DFT results

(001) Sr2AgO4 surface in I4/mmm, d_slab = 12.5 Å / AM05 / work function: 3.79 eV
indium antimonide (InSb), Cd_In defect, substituted fraction x = 1/16 / PBEsol / lattice constant a: 6.515 Å / mean distance from the doped site to its 4 nearest neighbours: 2.784 Å / change in volume per atom: -0.488 %
(001) ordered Ge0.5Sn0.5O2 surface in P2_1/c, d_slab = 5.1 Å / HSE06@PBE / electron affinity: 6.12 eV
AlGa2B3N3As3 in P-62m / PBE+D3(BJ) / energy of formation: 0.06 eV/atom
BST50 (BaSrTi2O6) in Amm2, F_O defect (site 2 of 4), 8.33% F substitution / HSE03 / calculated widest gap near the Fermi level: 2.950 eV / calculated gap between filled and empty levels: 0.000 eV; vs observed: Ba0.5Sr0.5TiO3 (alloy, Pm-3m): optical gap 3.05 eV (film, spin-coated at 5500 rpm on Si, annealed at 850 C, Tauc plot from reflectance)
WMoS2Se2 in Cm, nanosheet, number of layers: 1 / PBEsol / electron affinity: 4.01 eV
ordered W0.5Mo0.5O3 in Pm, nanosheet, 2-layer / PBE0@PBE (remark: doubtful) / electron affinity: 6.24 eV
MoP2 in Cmc21, (010) surface, 22.3 Å film / MACE-MPA-0 (machine-learned potential) / surface energy: 1.28 J/m2
magnesium metasilicate (MgSiO3) in C2/m / WC / mean electron mass: 0.38 m_e
MgZnCd3O5 in Cm / PBE+D3(BJ) (remark: doubtful: it includes the strain energy of another functional's geometry) / energy of formation: -1.39 eV/atom
Nb5TeSeS2 in Cm / PBEsol / volume: 18.0 Å³/atom
HfO2 in Pca21 / HSE06@PBE / calculated band gap: 6.27 eV; vs observed: HfO2 (phase not stated): band gap 5.8 eV (approximate)
W3MoO12 in Cm, N substituting for O (site 6 of 7), 8.33% N / PBEsol / net spin moment of the cell: 1 μB / largest spin moment on one atom: 0.430 μB
Si4GeC in Pm, Sb_Si defect (site 7 of 8), substituted fraction x = 1/24 / PBEsol / density of states within about 0.4 eV of the Fermi level: 0.216 states/eV per atom
tetragonal zirconium oxysulfide, Se_S defect, substituted fraction x = 1/8 / r²SCAN / lattice constant a: 3.611 Å / lattice constant c: 6.414 Å / mean distance from the doped site to its 13 nearest neighbours: 2.947 Å / change in volume per atom: 1.135 %
YIr2Si2 in I4/mmm, Ge substituting for Si, 1 in 10 / LDA / density of states within about 0.4 eV of the Fermi level: 0.324 states/eV per atom
TiSnS4 in P2/m / PBE+D3(BJ) / volume: 20.4 Å³/atom
TaReS2Te2 in Imm2, (110) surface, 10.2 Å film / r²SCAN / density of states within about 0.2 eV of the Fermi level: 0.416 states/eV per atom
CdZnCl2Br2 in Cm / SCAN / hole mass (harmonic mean over directions): 1.113 m_e
Ru2CoNi in Pmmm, (110) surface, 4.2 Å film / r²SCAN (remark: doubtful) / net moment: 0.48 μB/atom
PtSiS in P2_13 / vdW-DF-cx / calculated smallest direct gap: 1.543 eV
RuPd2NiGe2 in P-4m2, Ru_Ni^{0} defect, 24-atom supercell, elemental reference states / PBEsol / defect formation energy: 1.37 eV
Bi4SnGe3O14 in R-3m / SevenNet-l3i5+D3(BJ) (machine-learned potential) / volume: 12.6 Å³/atom
(11-20) CaCuP surface in P6_3/mmc, d_slab = 6.1 Å / PBE / surface energy: 1.12 J/m2
CaHg in Cmmm, Ga_Hg defect, +1% (110) epitaxial strain, dopant fraction 1/16 / PBEsol / density of states within about 0.4 eV of the Fermi level: 0.600 states/eV per atom
(001) orthorhombic platinum monogermanide surface, d_slab = 12.2 Å / PET-OMAD-S (machine-learned potential) / surface energy: 1.29 J/m2
ScInAlBP4 in Cm / PBEsol / shear modulus (Hill average): 35.11 GPa / Young's modulus (Hill average): 91.58 GPa / highest zone-centre vibration of the computed cell: 646.0 cm⁻¹ / Poisson's ratio (Hill average): 0.304 / longitudinal speed of sound in a polycrystal: 5.812 km/s / transverse speed of sound in a polycrystal: 3.084 km/s
(010) orthorhombic platinum silicide surface in Pnma, d_slab = 5.4 Å / PBE / density of states within about 0.4 eV of the Fermi level: 0.425 states/eV per atom
(11-20) Cd5S3SeTe surface in R3m, d_slab = 8.5 Å / PBE+D3(BJ) (remark: doubtful: it includes the strain energy of another functional's geometry) / surface energy: 0.43 J/m2
4H-tin disulfide, nanosheet, 4-layer / r2SCAN+D3(BJ) / ionization energy: 7.01 eV; vs observed: SnS2 (P-3m1): ionisation energy 6.54 eV
Ge2BiSbTe5 in Cm / PET-OMAD-S (machine-learned potential) / volume: 30.6 Å³/atom
Co3Pt5GeSi7 in Pm / LDA (remark: doubtful: it includes the strain energy of another functional's geometry) / energy of formation: -0.68 eV/atom